First-principles data

BaLa2ScO5 (space group Immm) by r2SCAN -> main component Vzz of the EFG tensor at Ba 10.2 ×10²¹ V/m², asymmetry parameter of the electric field gradient at Ba 0.27, absolute value of the nuclear quadrupole coupling constant of barium 58.2 MHz, position of the highest-frequency peak in the barium NQR spectrum 29.5 MHz, main component Vzz of the EFG tensor at La -12.6 ×10²¹ V/m², asymmetry parameter of the electric field gradient at La 0.62
SnHgCa (space group P6_3mc, #186) by r2SCAN -> lightness in the CIE L*a*b* color space 84, CIELAB red-green coordinate a* -4, colour coordinate b* -2, C*ab 4